First-principles data

PtNiMo2Ti8 (I4/mmm), -0.75% biaxial strain in the (100) plane by PBEsol → calculated energy gap 0.00 eV
AlGa3P2Sb2 (Amm2) by r2SCAN → calculated energy gap 0.57 eV
Mg2CdZnTe4 (Pmm2), +3.38% shear strain between [010] and [100] by r²SCAN+D3(BJ)-ATM → calculated energy gap 2.04 eV
MoLa6O12 (R-3), +0.75% biaxial strain in the (10-10) plane by HSE06 → calculated energy gap 3.74 eV
InNaBa2 (Immm) by r2SCAN → calculated energy gap 0.00 eV
Y2CrN3 (C2/m) by r2SCAN → calculated energy gap 0.46 eV
HfIr2In (I4/mmm) by BLYP → calculated energy gap 0.00 eV
Zr3SeS (Cmcm) by LDA → calculated energy gap 0.00 eV
ScYSrTe4 (P2/m) by evGW0@r²SCAN → calculated energy gap 1.80 eV
wurtzite ZnSe (P63mc), +2% biaxial strain in the (11-20) plane, other dimensions held by GW (G0W0 from HSE06) → calculated energy gap 2.70 eV [observed: unstrained ZnSe (wurtzite, P63mc): band gap = 2.8 eV (300 K, direct)]
ScLiBr4 (P2/m) by HISS+SOC → calculated energy gap 4.11 eV
β-MoB (Cmcm), -1.6% biaxial strain in the (001) plane by HSE06 → calculated energy gap 0.00 eV [observed: unstrained MoB (β, Cmcm): band gap = 0 eV (metallic, no gap)]
In3AsSeS (C2) by LDA → calculated energy gap 0.00 eV
ZnPtScMg (F-43m) by HSE06 → calculated energy gap 0.00 eV
TaW3 (R-3m), on the lattice of W3Fe by HSE06 → calculated energy gap 0.00 eV
Rb2AgAuTe2 (P-6m2) by mBEEF → calculated energy gap 0.00 eV